crystal	system	theory	remark	result
breaking of the Si-O bond in a cluster model of SiO2, Si(OH)3-OSi(OH)3, on reaction with H3PO4 in the aqueous phase	3 extra explicit H2O, [etchant] = 1 M, associative pathway	LC-ωPBE-D3(BJ)/SMD//B3LYP-D4	this method missed its lab check; in ωB97M-V/SMD it lies below a neighboring minimum, so is no barrier from that side	ΔG_TS1 relative to the sum of the isolated reactants (Si–O bond making, T = 25 °C) 58.3 kJ mol⁻¹; ΔG‡(TS2, H transfer) measured from the separated reactants at 25 °C 65.9 kJ mol⁻¹; Gibbs energy ΔG of the Si–O bond-breaking transition state TS3 at 25 °C referenced to infinitely separated reactants 73.6 kJ mol⁻¹
polar orthorhombic (Pca21) ZrO2 with N on 1.56% of the anion sites and F on 1.56% of the anion sites	stress-free, Zr32O62NF cell, single domain, axis 1 the long one and 3 along the polarization as counted from fluorite	r2SCAN+rVV10	not checked against measurements	stiffness tensor element c11 378 GPa; stiffness tensor element c22 388 GPa; stiffness tensor element c33 380 GPa; stiffness tensor element c23 128 GPa; stiffness tensor element c13 111 GPa; stiffness tensor element c12 147 GPa
CH3NHCH* → CH3NHC* + H* on Rh(111)	-	harmonic transition-state theory on r2SCAN+rVV10//rev-vdW-DF2	the same calculation in rev-vdW-DF2 missed its lab check on barriers; the slab's lower magnetic state isn't used	log10 k_fwd (s⁻¹) at 200 °C 10.2; log10 k_fwd (s⁻¹) at 300 °C 10.9; log10 k_fwd (s⁻¹) at 400 °C 11.4; lg(k_rev/s⁻¹) at 300 °C, site-normalised, unit coverages 3.9
AlN	P_N defect, charge +1, spin 1/2, about C3v symmetry, nucleus: Al with 4 N at 1.90 to 1.91 Å, 3.1 Å from the atom with the most spin	PBEsol on HSE06 geometries	-	aluminum-27 nuclear quadrupole coupling eQV_zz/h 1.17 MHz; site spin magnetisation (Voronoi-cell integration) 0.003 electrons
CHC adsorbed on Ru(0001) precovered with 11.8 F per nm²	1.02 nm² cell	rev-vdW-DF2	-	nearest surface Ru distance from adsorbate C 1.95 Å; intra-adsorbate C–C bond length 1.35 Å; internal C-H bond length of the adsorbate 1.09 Å
hydrolytic Si–N scission by the acid H3O⁺(aq) in a Si(OH)3-N(SiH3)2 cluster representing silicon nitride	3 extra explicit H2O, [etchant] = 1 M, associative pathway	ωB97M-V/SMD//B3LYP-D4	this method missed its lab check; ωB97M-V's Si-N barriers are far below those from measured etch rates	effective activation Gibbs energy at 25 °C (maximum rise above the lowest preceding minimum, reactants included) 67.5 kJ mol⁻¹; log10(k_Eyring/s⁻¹) per bond at 25 °C with 1 mol/L etchant 1.0; decimal logarithm of the second-order Eyring rate coefficient per bond in dm³ mol⁻¹ s⁻¹ at 25 °C and infinite dilution 1.0
amorphous Si44O66 cell representing SiOₓ at x = 1.5	reaction Si-Si + H2O → Si-OH + H-Si of one molecule with one Si-Si bond, at one 2.31 Å bond picked as typical, with the attacked Si bonded to 1 O and 3 Si, and the leaving Si to 3 O and 1 Si at angles of 105°, 111° and 116° to the bond, before the molecule comes	r2SCAN+rVV10	the glass is a bond-switching model	Bader atomic charge Q of the attacked silicon centre 1.27 e; atoms-in-molecules (AIM) net charge of the leaving silicon 2.32 e
β-ZrF4(-111)	reaction Zr(CH3)2* + F* + Al(CH3)3(g) → Zr(CH3)3* + AlF(CH3)2(g) at a top Zr atom (originally bonded to 6 F), 1.80 nm² cell	RPBE//r2SCAN+rVV10	not checked against measurements	ΔE_rxn for the ligand-uptake step 0.81 eV
sapphire (Al2O3)	H_i defect, +1 charge state, 1 × 10²⁰ defects per cm³, at 300 K within the relaxation time approximation, excluding scattering by free carriers	HSE06 (partly with r2SCAN force constants) + T-matrix and Boltzmann transport	the same calculation in r2SCAN missed its lab check on dopants that give free carriers; the defect's scattering is probably a little low	frequency below which phonons carry 50% of the heat 4.6 THz; phonon mean-free-path threshold below which 50% of heat conduction occurs 57 nm
gaseous AlMeCl2	name: dichloro(methyl)aluminium	ωB97M-V without VV10//ωB97X-D3(BJ)	-	magnitude of the dipole moment 2.01 D
amorphous InGaZnO4	O atom (bonded to 2 In and 1 Ga; 3.23 Å from the defect) at an O vacancy holding two H (charge +2; as one H on metal and a hydroxyl; the missing O was bonded to 2 In and 1 Zn; nearest metals In at 2.0 Å, In at 2.3 Å, Zn at 2.7 Å, Ga at 3.4 Å and Ga at 3.6 Å)	DFT (r2SCAN)	such values missed their lab check; a learned potential made the glass; the structure isn't a minimum in HSE06	¹⁷O quadrupole coupling constant (C_Q) 3.74 MHz; asymmetry parameter η of the electric field gradient tensor 0.54
Ni(C2H5)Cl adsorbed on Ni(111)	-	RPBE//rev-vdW-DF2	the same calculation in rev-vdW-DF2 missed its lab check	formation energy w.r.t. Ni(s) + CH4(g) + HCl(g) + H2(g) 1.64 eV